Calculated properties

## α-cristobalite SiO2(101) with 4.9 single silanols per nm², band of the O-H stretch of OH bonded to Si (one mode per cell) at the reacting site before the step O-Ru(C5H5)* + HCOOH → O-Ru(O2CH)* + CpH (earlier: RuCp2 binds at O-H and loses Cp as CpH), 1.6 nm² cell
PBEsol results
mean length of the stretching bonds: 0.978 Å

## (0001) face of beta-Si3N4 carrying 6.0 NH2 sites and 6.0 NH sites per nm², band of the N-H stretch of hydrogen-bonded NH2 bonded to Hf and Si (one mode per cell) at the reacting site after the step N-H* + HfI4 → N-HfI3* + HI, computational cell 1.5 nm² in area
r2SCAN+rVV10 results
remark: the product may have lower forms
mean length of the stretching bonds: 1.035 Å
Cartesian force constant between the bond's two atoms (along the bond): 33.2 eV/Å²
hydrogen-bond length from H to N: 2.05 Å

## hydroxylated monoclinic HfO2(-111), with 2.3 terminal OH and 2.3 bridging OH per nm², band of the C-C stretch of CH bonded to two C and Hf (the lower in wavenumber of 2 such; 2 modes per cell) at the reacting site after the step O-H* + HfCp2Cl2 → O-Hf(C5H5)2Cl* + HCl, 1.3 nm² cell
r2SCAN+rVV10 results
remark: the product may have lower forms
mean length of the stretching bonds: 1.415 Å
Cartesian force constant between the bond's two atoms (along the bond): 29.1 eV/Å²

## clean silicon (100) surface with p(2×2) dimer buckling, band of the antisymmetric N-C stretch of CH3 bonded to N (one mode per cell) at the reacting site after the step SiMe3(NMe2) → SiMe3* + NMe2*, computational cell 1.2 nm² in area
r2SCAN+rVV10 results
remark: the product may have lower forms
mean length of the stretching bonds: 1.451 Å
Cartesian force constant between the bond's two atoms (along the bond): 20.6 eV/Å²

## bare ruthenium (0001) substrate, band of the antisymmetric Si-C stretch of CH3 bonded to Ru and Si (one mode per cell) at the reacting site before the step SiMe3* → SiMe2* + Me* (earlier: SiMe3(NMe2) dissociates at its bond to NMe2), computational cell 1.0 nm² in area
r2SCAN+rVV10 results
mean length of the stretching bonds: 1.929 Å
Cartesian force constant between the bond's two atoms (along the bond): 9.0 eV/Å²

## amorphous InGaZnO4 surface with 6.9 OH groups per nm², band of the Ga-O stretch of OH bonded to Ga and W (mixed with the antisymmetric W-F stretch of F bonded to W; Ga-F stretch of F bonded to Ga and W; one mode per cell) at the reacting site after the step O-H* + WF6 → O-WF5* + HF, computational cell 1.2 nm² in area
rev-vdW-DF2 results
remark: one small patch, and a learned potential made the glass; the product may have lower forms
mean length of the stretching bonds: 1.981 Å